Simulation summary

* Si2H6* → 2 SiH3* step on a slab of RuSi(110) (CsCl prototype) terminated by Ru/Si: r2SCAN+rVV10//rev-vdW-DF2 (remark: the same calculation in rev-vdW-DF2 missed its lab check; an adsorbate has partly split; it probably has a faster way to split) reaction barrier measured from the adsorbed reactant 1.08 eV